DFT results

formula	symmetry	method	remark	result
Pb2HgO2I2	C2/m	DFT (LDA)	-	orientationally averaged effective hole mass (harmonic average) 0.756 m₀; arithmetic mean of the Voigt and Reuss shear moduli 16.80 GPa; aggregate Young's modulus Y (VRH) 44.06 GPa; Hill-averaged Poisson ratio 0.311
SrSnSb₂O₈	C2/m, monoclinic	DFT-PBEsol	doubtful: two programs disagree under PBEsol	orientationally averaged effective hole mass (harmonic average) 2.541 m₀
BeCd₄S₄Se	R3m, rhombohedral	DFT-PBEsol	-	orientationally averaged effective hole mass (harmonic average) 0.354 m₀
Na₂GeMoN₄	I4̄, tetragonal	r²SCAN+D3(BJ)-ATM	-	orientationally averaged effective hole mass (harmonic average) 1.923 m₀
Y₅LiS₈ (yttrium lithium sulfide)	I4̄, tetragonal	DFT-r2SCAN	-	orientationally averaged effective hole mass (harmonic average) 0.626 m₀; Γ-point frequency of the computational cell's topmost phonon branch 321.6 cm⁻¹
CsRbGeBr4	I4mm	r²SCAN+D3(BJ)-ATM	-	orientationally averaged effective hole mass (harmonic average) 0.151 m₀
LiNbO3-type MgTiO₃	R3c, rhombohedral	PBEsol+U	-	orientationally averaged effective hole mass (harmonic average) 1.966 m₀
HfPtSSe₃	Pm, monoclinic	DFT-r2SCAN	-	orientationally averaged effective hole mass (harmonic average) 0.554 m₀
SnGe₂S₆	C2/c, monoclinic	AM05	doubtful	orientationally averaged effective hole mass (harmonic average) 1.587 m₀
Sc₄S₄TeSe	C2/m, monoclinic	DFT-PBEsol	-	orientationally averaged effective hole mass (harmonic average) 0.284 m₀; arithmetic mean of the Voigt and Reuss shear moduli 33.88 GPa; aggregate Young's modulus Y (VRH) 84.56 GPa; Hill-averaged Poisson ratio 0.248; longitudinal sound speed in the polycrystalline material 5.224 km/s
CuAlSiO4	Imma	PBEsol+D3(BJ)	doubtful: the gap is so narrow that the bands may be inverted	orientationally averaged effective hole mass (harmonic average) 1.988 m₀
Ba₃Lu₂S₆ (barium lutetium sulfide)	I4/mmm, tetragonal	DFT-r2SCAN	-	orientationally averaged effective hole mass (harmonic average) 0.703 m₀
Sc₃In₂N₅ (scandium indium nitride)	C2/m, monoclinic	DFT-r2SCAN	doubtful	orientationally averaged effective hole mass (harmonic average) 0.831 m₀
Cs2Mg2Au2Se3S	Cm	TASK	doubtful	orientationally averaged effective hole mass (harmonic average) 0.621 m₀
Rb₂PdTeSe	Imm2, orthorhombic	DFT-r2SCAN	doubtful	orientationally averaged effective hole mass (harmonic average) 1.147 m₀
Fr₂LuAgBr₆ (francium lutetium silver bromide)	Fm3̄m, cubic	rVV10	-	orientationally averaged effective hole mass (harmonic average) 0.657 m₀
NaBO2	I-42d	DFT-PBEsol	doubtful	orientationally averaged effective hole mass (harmonic average) 1.732 m₀
Cs₂Ag₂HfSeS₃	P1, triclinic	EV93	doubtful	orientationally averaged effective hole mass (harmonic average) 0.972 m₀
Mg₂Cd₂SeS₃	P1, triclinic	SCAN+rVV10	doubtful	orientationally averaged effective hole mass (harmonic average) 0.652 m₀
Sr2P2O2S3	C2/m	DFT-r2SCAN	-	orientationally averaged effective hole mass (harmonic average) 0.351 m₀
BeZnTe₂ (beryllium zinc telluride)	Cm, monoclinic	DFT-r2SCAN	-	orientationally averaged effective hole mass (harmonic average) 0.296 m₀; Γ-point frequency of the computational cell's topmost phonon branch 460.0 cm⁻¹
KRhSe₂ (potassium rhodium selenide)	R3̄m, rhombohedral	DFT-PBEsol	-	orientationally averaged effective hole mass (harmonic average) 1.164 m₀
Ti2Pt2AlSb	I-42d	DFT-PBEsol	doubtful	orientationally averaged effective hole mass (harmonic average) 1.101 m₀
Mg3ZnSe4	Cm	DFT-PBEsol	-	orientationally averaged effective hole mass (harmonic average) 0.435 m₀; arithmetic mean of the Voigt and Reuss shear moduli 16.57 GPa; aggregate Young's modulus Y (VRH) 44.83 GPa; Γ-point frequency of the computational cell's topmost phonon branch 317.2 cm⁻¹; Hill-averaged Poisson ratio 0.353; longitudinal sound speed in the polycrystalline material 4.416 km/s